Computed values

Task: estimate the DFT-r2SCAN result for the (110) surface of Mg4YPt5 [P4/mmm] (9.4 Å film).
Answer: density of states within about 0.2 eV of the Fermi energy 0.237 states/eV per atom